Computed values

Within MS2, Al4GaSb3Se3 (Pmm2) (remark: doubtful: it includes the strain energy of another functional's geometry) is found to have a mixing energy relative to Al5Sb3Se3 and Ga5Sb3Se3 in the Pmm2 structure of -24.07 meV/atom.